Simulation summary

Pt5Rh (space group C2/m)
functional: optB88-vdW
average volume per atom: 15.5 Å³/atom

Mg2Zr2Li (space group I4/mmm)
functional: HSE06 hybrid DFT
remark: doubtful: it relaxed to a cell whose proportions differ from the given one's by over 8%
formation energy from the elements: 0.19 eV/atom

Br2Sr2Te (space group R-3m), uniaxially strained by +0.75% along [0001]
functional: mBEEF
calculated direct band gap: 4.034 eV

Sc3ZrCu2 (space group P4/mmm), -2.4% biaxial strain in the (001) plane
functional: r2SCAN meta-GGA
average volume per atom: 18.7 Å³/atom